Simulation summary

We ran r2SCANh on Li₃NbMo₂Se₄ (P1̄) and found that its calculated direct band gap is 1.83 eV, its calculated band gap with SOC is 1.80 eV, its density is 5.65 g cm⁻³ and its energy relative to competing phases is 88 meV/atom. When LiAl₅O₂N₄ (P2/m) is calculated with DFT-r2SCAN, the calculated direct band gap is 4.43 eV. We ran DFT-HSE06 on Cs₂NiC₂ (P3̄m1) and found that its calculated direct band gap is 1.36 eV. When InAlO₃ (R3c) is calculated with DFT-HSE06, the calculated direct band gap is 4.22 eV, the density is 6.22 g cm⁻³ and the energy relative to competing phases is 67 meV/atom. We ran DFT-HSE06 on RbCuTe (Cmcm) and found that its calculated direct band gap is 2.97 eV. We ran DFT-HSE06 on AlSiC₂ (P3̄m1) and found that its calculated direct band gap is 2.47 eV. We ran DFT-HSE06 on Na₆Mg₃Si₄Se₁₂ (P2) and found that its calculated direct band gap is 3.44 eV and its calculated band gap with SOC is 3.28 eV. When double perovskite Ca₂ScOsO₆ is calculated with DFT-HSE06, the calculated direct band gap is 2.39 eV. When MgCdSn₂As₄ (I4̄) is calculated with HSEsol, the calculated direct band gap is 0.82 eV, the density is 5.14 g cm⁻³ and the energy relative to competing phases is 0 meV/atom. We ran DFT-r2SCAN on ZnV₇O₁₇ (P1̄) and found that its calculated direct band gap is 0.94 eV. We ran DFT-HSE06 on RbMoSbO6 (Ima2) and found that its calculated direct band gap is 3.95 eV and its calculated band gap with SOC is 3.90 eV. We ran DFT-HSE06 on Lu₂TiO₅ (Pnma) and found that its calculated direct band gap is 5.35 eV, its density is 7.72 g cm⁻³ and its energy relative to competing phases is -9 meV/atom. We ran DFT-r2SCAN on Li2SnO3 (C2/m) and found that its calculated direct band gap is 4.24 eV. We ran DFT-HSE06 on GaPHF (P-3m1) and found that its calculated direct band gap is 2.90 eV and its calculated band gap with SOC is 2.86 eV. We ran DFT-HSE06 on Ba₂ZnHfO₅ (Imma) and found that its calculated direct band gap is 3.71 eV. We ran HSEsol on Na2LiGe3SeS5 (P-1) and found that its calculated direct band gap is 2.71 eV, its calculated band gap with SOC is 2.65 eV, its density is 2.98 g cm⁻³ and its energy relative to competing phases is 23 meV/atom.